transition-state theory on rev-vdW-DF2//r2SCAN+rVV10 (no better than guessing on published processes) run on pristine W(110) compared with an amorphous Si3N4 surface carrying 4.3 NH2 and 4.3 NH groups per nm², initial uptake of HfCl4 after the inhibitor 1,3-dimethylimidazol-2-ylidene (100 Pa; a layer with a one-molecule gap in each cell wherever it stays), 10 Pa precursor partial pressure (remark: this method missed its lab check on sticking probabilities; first steps on ideal surfaces, not a film's selectivity; one patch of a glass that a learned potential made; the slab has a lower form; this approach missed its lab check on selectivity; uptake on Si3N4 may be too high; uptake on W(110) may be too high) finished: log10 uptake rate on W(110) minus log10 uptake rate on Si3N4 at 150 °C = 0.0, log10 uptake rate on W(110) minus log10 uptake rate on Si3N4 at 250 °C = 0.0, log10 uptake rate on W(110) minus log10 uptake rate on Si3N4 at 350 °C = -0.7
r2SCAN on r2SCAN+rVV10 geometries run on α-cristobalite SiO2(101) with 4.9 single silanols per nm², Si atom (in Cl2HSi; bonded to H and 2 Cl, and to O of the surface) of the adsorbed product of the step O-H* + SiHCl3 → O-SiHCl2* + HCl, coverage 0.61 per nm² (remark: the product may have lower forms) finished: Si Bader charge (ground state) = 2.92 e, Bader charge of Si with the core hole (hole charge included) = 2.54 e, screening electrons gained by the adsorbate with the core hole (Bader count, which overstates charge transfer) = 0.23
PBE0-D3(BJ)//ωB97X-D3(BJ) run on gas-phase dissociative electron attachment e⁻ + Mg(NMe2)(OH) → Mg(OH) + NMe2⁻ (remark: not checked against measurements) finished: thermochemical reaction threshold ΔE(0 K) = 2.23 eV
ωB97M-V/SMD//B3LYP-D4 run on second transition state (TS2) in the mechanism by which HF cleaves the Si–O bond of Si(OH)3-OSiH3 (a cluster representing SiO2) in water, no further explicit waters, etchant at 1 mol/L, associative path; at this point: Si-O breaks and H transfer finished: Wiberg bond order between the central Si and the leaving O = 0.40, q_IAO(central Si) = 1.96 e, net atomic charge of the leaving O from IAO population analysis = -0.96 e
DFT (r2SCAN) run on Li3Al2 (No. 166) finished: lattice parameter a (hexagonal setting) = 4.451 Å, lattice parameter c (hexagonal setting) = 14.153 Å
ωB97M-V//r2SCAN+rVV10 run on ZrCp(NMe2)3 adsorbed on amorphous Al2O3 with 7.2 OH per nm², associative (non-dissociative) adsorption at 0.45 nm⁻² (remark: not checked against measurements; one small patch, and a learned potential made the glass; the surface is metastable, as it has a lower form; at best metastable, as a reacted form is lower in r2SCAN+rVV10; a bond of the surface opens) finished: E_ads (negative for stable adsorption) = -1.77 eV
PBEsol + Boltzmann transport run on hcp Ru(10-10) with one surface Ru vacancy per cell, cleavage plane chosen to leave the surface layer 0.78 Å above the adjacent layer, periodic surface cell of 92 Å² (remark: the same calculation in r2SCAN missed its lab check) finished: 1 − p, with p the Fuchs specularity parameter (0 for specular reflection) = 0.679, direction-averaged (ρ − ρ_bulk)·d per surface of a thick film = 4.61 μΩ cm nm, dρ/d(1/t) per surface in the thick-film limit, J ∥ [1-210] = 6.00 μΩ cm nm, dρ/d(1/t) per surface in the thick-film limit, J ∥ [0001] = 3.21 μΩ cm nm, non-specular (diffuse) scattering cross section per defect = 21.7 Å², defect-induced increase in the resistivity-thickness product, scaled to a defect density of 1 nm⁻² = 1.47 μΩ cm nm
DFT (r2SCAN) run on F interstitial in a TiN(001)/monoclinic HfO2(010)/TiN(001) stack, 2.3 Å deep in the electrode from interface 1, areal density 9.4×10¹³ cm⁻² (remark: one site in one model; the defect moves or rebonds away from this site; only its sign was checked against measurements) finished: change in electron barrier height, ΔΦB,n (positive = higher EWF) = -0.01 eV
r2SCAN+rVV10//rev-vdW-DF2 run on SiH3CH3(ads) → SiH2CH3(ads) + H(ads) on CoSi(100) with mixed Co/Si termination (remark: the same calculation in rev-vdW-DF2 missed its lab check; it probably has a faster way to split; the slab's lower magnetic state isn't used) finished: barrier height from the adsorbed reactant to the transition state = 0.23 eV, saddle-point energy with respect to the gaseous reactant = -1.25 eV
DFT (r2SCAN) run on amorphous In-Ga-Zn oxide (In:Ga:Zn = 4:1:1), Ga atom (bonded to 4 O; 3.66 Å from the defect) at interstitial H (charge -1; as H on metal; nearest metals Zn at 1.7 Å, Ga at 1.7 Å, Zn at 2.3 Å, Zn at 2.7 Å and Ga at 3.1 Å) (remark: not checked against measurements; a learned potential made the glass; usually not the lowest form at this charge; without the cell's charged background, about 0.2 eV higher per unit of positive charge; with the core hole its sign may differ) finished: Ga 1s XPS binding energy shift (initial-state approximation) referenced to the mean of all Ga sites in the defect-free film = 0.20 eV, Ga 1s binding energy shift in the initial-state approximation, relative to the same atom without the defect = -0.16 eV
HSE06 at r2SCAN's lattice run on 4H-SiC, B–F defect pair (B(C)–F(i)), 4H polytype, charge 0, Cs symmetry, local vibrational mode: the highest of 2, shared by the defect's B and F (remark: may lie within the host's longitudinal optical band) finished: ν_harm = 1021 1/cm
r2SCAN ΔSCF on r2SCAN+rVV10 geometries run on hydroxylated monoclinic HfO2(-111), with 2.3 terminal OH and 2.3 bridging OH per nm², O atom (in HMoO3; bonded to H and Mo) of the adsorbed product of the step O-MoO2Cl* + H2O → O-MoO2(OH)* + HCl (earlier: MoO2Cl2 binds at O-H and loses Cl as HCl), coverage 0.76 per nm² (remark: its lab check passed, but had no case like this; the product may have lower forms) finished: binding energy Eb of the oxygen 1s level with respect to the vacuum level of the surface without adsorbates (calibrated to one measured line) = 537.48 eV, oxygen 1s core-electron binding energy shift (ΔCEBE) from the same level in the substrate = 2.27 eV, ΔBE_initial(O 1s) vs. substrate peak = 1.39 eV, final-state term of ΔEB(O 1s) relative to the substrate peak = 0.88 eV